Simulation summary

* AgAu2MgZn2 (P-3m1): r2SCAN meta-GGA bulk modulus 104 GPa
* B4CoHf (Pbam): r2SCAN meta-GGA bulk modulus 271 GPa